Simulation summary

crystal; case; method; remark; result
SiO2(101) surface (α-cristobalite) bearing 4.9 OH/nm² as single silanols; "reaction O-MoCl4* + NH3 → O-MoCl3(NH2)* + HCl (co-reactant's ligand exchange; following O-H* + MoCl5 → O-MoCl4* + HCl; the grafted Mo is bonded to one O of the surface), 1.63 nm² cell"; r2SCAN+rVV10; not checked against measurements; "adsorption energy of the reactant before it reacts (negative values mean binding) -1.52 eV; E_rxn (separated products vs. separated reactants) 0.35 eV; reaction energy from separated reactants to separated products, best site found 0.07 eV; E_rxn with the gaseous product still adsorbed, relative to the separated reactants -0.18 eV; E_des (product) 0.53 eV"
clean Si(001)-2×1; reaction SbH3(g) → SbH2* + H* (dissociative adsorption) at neighbouring atoms of two dimers in one row (bare Si and bare Si), 2.36 nm² cell; HSE06-D3(BJ)//r2SCAN+rVV10; not checked against measurements; adsorption energy of the reactant before it reacts (negative values mean binding) -0.78 eV